According to r2SCAN, orthorhombic B2 Hf1 Mo1 Ti1 (Amm2) has a cell volume per atom of 12.4 Å^3/atom.

According to r2SCAN, tetragonal sodium digermanate (P4/nmm) has a bulk elastic modulus of 107 GPa.

According to r2SCANh, hexagonal I1 La2 Pt2 (P-6m2) has a site magnetic moment (max.) of 0.20 μB and a net magnetization of 0.10 T.

According to HSE06, trigonal Al1 H1 Si1 Sr1 (P3m1) has a cell volume per atom of 19.0 Å^3/atom.